Computed values

[PBEsol] PdNiAg2 (space group Pmmm, No. 47), +0.8% isotropic strain within the (010) plane (remark: doubtful): electronic density of states near the Fermi level (within about 0.2 eV) = 0.985 states/eV per atom, spin polarization near EF = -57.90 %
[PBEsol] MnFePtNi (space group P4mm, No. 99): electronic density of states near the Fermi level (within about 0.2 eV) = 0.796 states/eV per atom, Fermi velocity averaged over the Fermi surface = 3.398 10⁵ m/s, spin polarization near EF = -32.86 %, largest single-site spin moment (m_max) = 3.366 μB
[LDA] LiRh (space group P-6m2, No. 187): electronic density of states near the Fermi level (within about 0.2 eV) = 0.728 states/eV per atom, Fermi velocity averaged over the Fermi surface = 4.512 10⁵ m/s
[r2SCAN] ZrNbN2 (space group P4/mmm, No. 123): electronic density of states near the Fermi level (within about 0.2 eV) = 0.445 states/eV per atom
[LDA] MoWO5 (space group I4mm), on the lattice of TiWO5: electronic density of states near the Fermi level (within about 0.2 eV) = 0.379 states/eV per atom
[PBE] L10 PtPd (space group P4/mmm): electronic density of states near the Fermi level (within about 0.2 eV) = 1.899 states/eV per atom, Fermi velocity averaged over the Fermi surface = 3.223 10⁵ m/s
[r2SCAN] Heusler Co2MnSi (space group Fm-3m, No. 225): electronic density of states near the Fermi level (within about 0.2 eV) = 0.277 states/eV per atom, Fermi velocity averaged over the Fermi surface = 5.728 10⁵ m/s, spin polarization near EF = 99.17 %, G_Hill = 129.8 GPa, Hill Young's modulus EH = 329.2 GPa, elastic stiffness constant C11 = 355.4 GPa
[PBE] Zr2Rh4AlSb (space group R-3m, No. 166): electronic density of states near the Fermi level (within about 0.2 eV) = 0.417 states/eV per atom
[PBE+rVV10L] Pd4SiGe3 (space group I4mm), -0.8% uniaxial strain along [100]: electronic density of states near the Fermi level (within about 0.2 eV) = 0.260 states/eV per atom, strain energy per atom = 0.617 meV per atom, uniaxial stress (tension positive) = -1.572 GPa
[PBEsol] HfPtSe2Te2 (space group P2/m) (remark: doubtful): electronic density of states near the Fermi level (within about 0.2 eV) = 0.310 states/eV per atom
[PBEsol] HfZrPtP (space group P2_1/m, No. 11): electronic density of states near the Fermi level (within about 0.2 eV) = 0.484 states/eV per atom
[optB86b-vdW] Hf3TiB4 (space group Cmmm), at 12 GPa: electronic density of states near the Fermi level (within about 0.2 eV) = 0.493 states/eV per atom